Crystal, Case, Functional, Remark, Result
amorphous TiO₂ film surface with an areal OH density of 4.1/nm², "reaction HfCp2Me2 → Hf(C5H5)2Me* + Me* (HfCp2Me2 = bis(cyclopentadienyl)dimethylhafnium), lateral cell area: 1.46 nm²", r2SCAN+rVV10, one patch of a glass that a learned potential made, "length of the Hf-O bond created by the reaction, measured in the product 2.07 angstrom; length of the C-Ti bond created by the reaction, measured in the product 2.08 angstrom"
amorphous In-Ga-Zn oxide (In:Ga:Zn = 10:1:1), "O atom (bonded to 3 In and 1 Ga; 3.21 Å from the defect) at interstitial H (charge -1; as H on metal; nearest metals In at 1.8 Å, In at 1.9 Å, Ga at 3.1 Å, Ga at 3.3 Å and In at 3.3 Å)", DFT-r2SCAN, "not checked against measurements; a learned potential made the glass; usually not the lowest form at this charge; includes a lasting rearrangement of the glass; without the cell's charged background, about 0.2 eV higher per unit of positive charge; with the core hole its sign may differ", "O 1s binding energy shift without final-state effects, relative to the O average in the defect-free film 0.72 eV; initial-state O 1s core-level binding energy shift relative to the same atom in the defect-free structure 0.05 eV"